Computed values

| Crystal | Space group | Functional | Remark | Energy of mixing ΔE_mix (reference states: NbN and TaN, both in space group Pm-3m) [meV atom⁻¹] |
|---|---|---|---|---|
| TaNb2N3 | P4/mmm | DFT-PBEsol | doubtful: the cell and its end members may not have kept one structure | -2.440 |